Calculated properties

InVO$_2$(SeO$_3$)$_2$ [Pm] / r2SCAN shifted to the HSE06 gap / index of refraction at 589 nm for light polarized 26° from the c-axis: 1.96 / n (λ = 589 nm, E at 18° to a): 2.00 / refractive index for 589 nm light polarised parallel to the b-axis: 2.31